| Formula | Symmetry | Case | Theory | m$_e$* [m_e] | experiment |
|---|---|---|---|---|---|
| Sn2PtS6 | C2/m | - | vdW-DF-cx | 0.47 | - |
| YNaPb2S4 | P2/m | - | DFT-PBEsol | 0.35 | - |
| germanium(IV) bromide | I-42m | 6 GPa | DFT (LDA) | 0.53 | - |
| AgSc$_4$AlSe$_8$ | P-42m | - | DFT (LDA) | 2.41 | - |
| CuGaSi$_2$O$_6$ | R3 | - | DFT-r2SCAN | 0.37 | - |
| Mg$_2$Cd$_6$S$_5$Se$_3$ | P3m1 | - | rMS-RPBEl | 0.16 | - |
| Zn$_7$S$_3$Te$_4$ | R3m | - | DFT-r2SCAN | 0.16 | - |
| Zn4S2SeTe | Pm | -1.6% biaxial strain in the (001) plane | DFT (LDA) | 0.13 | - |
| sodium hydroselenide | P4mm | - | r2SCAN+D3(BJ) | 0.38 | - |
| Cs2Mg2KTlTe4 | Cm | +1.5% shear strain between [100] and [010] | N12 | 0.39 | - |
| NiPdSn2S6 | Cm | - | rev-vdW-DF2 | 0.43 | - |
| NiAs-type magnesium telluride | - | ε_[1-100] = -1%, uniaxial | HLE17 | 0.31 | - |
| In3Ga2As5 | C2 | - | DFT-r2SCAN | 0.02 | Ga0.4In0.6As (alloy, F-43m): electron mass = 0.038 m_e (300 K, n-type, n = 1e18 to 1e19 cm-3, infrared reflectivity) |
| Cd$_5$MgSSe$_5$ | P3m1 | - | DFT-PBEsol | 0.08 | - |
| cubic perovskite lanthanum gallium oxide | - | - | r2SCAN+D3(BJ) | 0.59 | - |
| H$_3$CdSBr$_3$ | P1 | - | HLE16 | 0.45 | - |
| MgGeAs2 | I-42d | at 2 GPa | WC | 0.07 | - |
| Cd$_2$Mg$_4$S$_3$Se$_3$ | P3m1 | - | DFT-r2SCAN | 0.21 | - |
| aluminium antimonide | - | - | AM05 | 0.32 | electron mass = 0.3 m_e (mean value) |
| C$_{16}$H$_4$Cl$_4$N$_4$ | P-1 | 6 GPa | r2SCAN+D3(BJ)-ATM | 0.97 | - |
| Al$_2$PAs | Pmn2$_1$ | ε_[010] = +1.2%, uniaxial | vdW-DF-cx | 0.31 | - |
| silver hydrogen fluoride | P6$_3$/mmc | under biaxial strain of +0.8% in the (0001) plane | MS1 | 0.58 | - |
| CdSnCl6 | R-3 | - | optB86b-vdW | 0.47 | - |
| copper(I) dicyanamide | Cmcm | +3.6% shear deformation between [001] and [100] | HSE06+D3(BJ) | 0.38 | - |